DFT results

formula  symmetry  case  theory  remark  result
tetragonal SnIn₂Ag₂ (101)  P4/mbm  t_film = 6.1 Å  r²SCAN  -  mean NN distance 2.795 Å; slab thickness d between the centres of the outermost atoms 4.457 Å; shortest interatomic distance 2.751 Å
trigonal ScMgSe₂  P3̄m1  V_Se⁰ (next to 6 Mg), 36-atom supercell, elemental reference states  HSE06  doubtful: it includes the strain energy of another functional's geometry  E_form 4.23 eV
monoclinic VKS₂O₈  C2/m  Vac_O⁰ (site 3 of 3), 36-atom supercell, elemental reference states  r2SCAN+D3(BJ)  doubtful: it includes the strain energy of another functional's geometry  E_form 3.31 eV
tetragonal AlIn₈ (100)  I4/mmm  t_film = 15.2 Å  HSE06  doubtful  average DOS within approximately ±0.2 eV of the Fermi level 0.417 states/eV per atom
Fe3AuO  Cmcm  S substituting for O, 1 in 6  r²SCAN  -  length of lattice vector a 2.816 Å; unit-cell parameter b 10.35 Å; cell length c 8.791 Å; average distance from the dopant site to its 6 nearest neighbors 2.251 Å; per-atom volume change ΔV/V_0 2.806 %
monoclinic Bi₂Ba₂S₅  C2/m  -  HSE06  -  shortest interatomic distance 2.763 Å
HMnCl3  P-1  sheet, 2 layers  HISS  not the ground state  ionisation energy 8.08 eV
hexagonal ZnV₄GeC₂  P6̄m2  -  PBEsol  -  average DOS within approximately ±0.4 eV of the Fermi level 0.640 states/eV per atom
CoCr₃  -  slab cut parallel to the (001) plane, film thickness ~8 Å, {110}-oriented with respect to the parent cubic axes  vdW-DF2  doubtful  work function 5.13 eV
hexagonal PtSc₆Se₂ (101̄0)  P6̄2m  t_film = 6.5 Å  PBEsol  -  average DOS within approximately ±0.2 eV of the Fermi level 1.488 states/eV per atom
monoclinic AgLaCaTe₃ (110)  P2₁/m  t_film = 7.7 Å  HSE12s  -  electron affinity χ 3.18 eV
orthorhombic ordered Si₀.₇₅Ge₀.₂₅C  Amm2  -  PBEsol  -  polycrystalline longitudinal sound velocity 10.03 km/s; polycrystalline shear wave velocity 6.032 km/s; Θ_D (elastic) 887.6 K